DFT results

a free-standing (111) film of 3 cation layers cut from monoclinic (P21/c) HfO2, with 4 × (O replaced by 2 F) on each face per 49 Å² cell | r2SCAN+rVV10 (remark: not checked against measurements) | surface stress f along the 7.26 Å cell axis (f > 0 for tension) -0.03 N/m | diagonal component of the surface stress tensor perpendicular to the 7.26 Å lattice vector (tension taken as positive) 1.49 N/m | absolute shear surface stress along the 7.26 Å lattice vector 0.95 N/m